{"formula": "VS2N3Br2", "sg": "P-1", "case": "neutral vacancy on the S sublattice (v_S) (site 1 of 2), 32 atoms per supercell", "xc": "r2SCAN+D3(BJ)", "remark": "doubtful: differences from other cells or methods may come from unequal k-meshes, smearings or other settings", "largest single-site spin moment (m_max) [μB]": 1.282}
{"formula": "CeNiBi", "sg": "F-43m", "xc": "r2SCAN", "largest single-site spin moment (m_max) [μB]": 0.697}
{"formula": "CdVO3", "sg": "Pnma", "xc": "BEEF-vdW", "largest single-site spin moment (m_max) [μB]": 0.967}
{"formula": "InMnI3", "case": "slab cut parallel to the (110) plane, ~8 Å thick, indexed on the ordered crystal's axes, outermost I replaced by Br", "xc": "HSE06", "remark": "doubtful: the result may have an error that comes from the set-up or the analysis", "largest single-site spin moment (m_max) [μB]": 4.448}
{"formula": "V2SnO6", "sg": "P-31m", "case": "(11-20) surface, slab thickness = 7.3 Å", "xc": "PBEsol", "largest single-site spin moment (m_max) [μB]": 0.000}
{"formula": "epsilon-Mn4N", "experiment": "ordered moment = 3.8 μB (for Mn, 1a site)", "xc": "HSE12", "largest single-site spin moment (m_max) [μB]": 4.209}
{"formula": "MnGeCl4", "sg": "C2/m", "case": "atomically thin sheet, 1-layer slab", "xc": "PBEsol+SOC", "largest single-site spin moment (m_max) [μB]": 4.426, "maximum magnitude of the site-projected orbital moment [μB]": 0.003}
{"formula": "NiBi2O6", "sg": "P42/mnm", "case": "(001) surface, 19.5 Å film", "xc": "SOGGA", "remark": "doubtful", "largest single-site spin moment (m_max) [μB]": 0.792}